Calculated properties

## K3Cu3Nb2O2Te6 [I213]
r²SCAN results
net magnetization: 0.00 μB/atom

## cubic La₃Y₂Al₃O₁₂ [Ia3̄d]
GGA-PBEsol results
net magnetization: 0.00 μB/atom

## orthorhombic Sc₆Co₂Ga [Immm]
r²SCAN results
remark: the magnetic order is undecided
net magnetization: 0.00 μB/atom

## trigonal Hf₄Ta₃Hg₂B₁₂ [P3̄m1]
r²SCAN results
net magnetization: 0.00 μB/atom

## InVI3 [Cmcm]
r2SCAN+rVV10 results
remark: the magnetic order is undecided
net magnetization: 0.60 μB/atom

## KSr3Ge2Ta2O12 [Pn-3m]
r²SCAN results
remark: the magnetic order is undecided
net magnetization: 0.05 μB/atom

## NaGdCuGe24Si32P5 [P1]
r²SCAN results
remark: the magnetic order is undecided
net magnetization: 0.11 μB/atom

## orthorhombic Li₃MgSiN₃ [Pbca]
r²SCAN results
net magnetization: 0.00 μB/atom

## rhombohedral Al₇Sb₅Te₃ [R3m]
r2SCAN+rVV10 results
net magnetization: 0.00 μB/atom

## monoclinic Ag₈Cd₃MnSn₄Te₁₂SeS₃ [Pm]
r2SCAN+rVV10 results
net magnetization: 0.00 μB/atom

## orthorhombic Li₂CaO₂ [Pnma]
r²SCAN results
net magnetization: 0.00 μB/atom

## trigonal Ni₂MoO₆ [P3̄1m]
r2SCAN+U results
net magnetization: 0.00 μB/atom

## tetragonal TbIrP [I4₁md]
r²SCAN results
remark: 4f moments left out
net magnetization: 0.00 μB/atom

## tetragonal ordered Ga₀.₅Al₀.₅P [P4̄m2]
HSE results
net magnetization: 0.00 μB/atom

## cubic NaBa₈Al₁₂SbO₂₄ [Pm3̄m]
r²SCAN results
net magnetization: 0.00 μB/atom

## cubic Y₂NiRu [Fm3̄m]
r²SCAN results
remark: the magnetic order is undecided
net magnetization: 0.09 μB/atom

## triclinic CrSn₆Ge₆Te₁₃ [P1]
r²SCAN results
net magnetization: 0.00 μB/atom

## HeY2Si2O7 [C2]
r²SCAN results
net magnetization: 0.00 μB/atom

## rhombohedral Y₇Zr₈N₁₆ [R3̄m]
r²SCAN results
net magnetization: 0.00 μB/atom

## monoclinic K₂VSbSe₂S₃ [Pm]
r2SCAN+rVV10 results
net magnetization: 0.00 μB/atom

## monoclinic W₃SeS₅ [Cm]
HSE06+D3 results
net magnetization: 0.00 μB/atom

## tetragonal NaSr₂Co₈Al₆Si₂ [P4/mmm]
r²SCAN results
remark: the magnetic order is undecided
net magnetization: 0.01 μB/atom

## hexagonal Ti₂NbSi₆ [P6₂22]
r²SCAN results
net magnetization: 0.00 μB/atom

## cubic OsGe [P2₁3]
r²SCAN results
net magnetization: 0.00 μB/atom